Simulation summary

CuCN (space group P6mm), ε_biax = +2.4% in the (11-20) plane by TPSS => computed electronic band gap 1.31 eV
AlMoGe (space group I4mm) by PET-OMat-S (machine-learned potential) => minimum optical phonon frequency ω_min at the Γ point (imaginary modes negative) 195.9 cm-1
Ag6SbPTe6 (space group R3m) by MACE-MPA-0 (machine-learned potential) => incompressibility 27 GPa
Li3Mg (space group Fm-3m) by PBEsol => incompressibility 19 GPa
Zn5MgSe2Te4 (space group P3m1) by HSE06 => average volume per atom 27.7 Å³/atom
Cd5S2SeTe2 (space group I4mm) by PET-MAD-S 1.6 (machine-learned potential) => GH 19.72 GPa, E_Hill 52.05 GPa, C11 100.4 GPa, C12 40.02 GPa, C13 32.49 GPa, C33 50.76 GPa
Nb6Ti7Li2O30 (space group P3), [1-100] axis strained uniaxially by -4.5% by HSE06 => mean transverse strain ε_trans 1.197 %
Cs2RbScF6 (space group Fm-3m) by HSE06 => formation energy per atom -3.44 eV/atom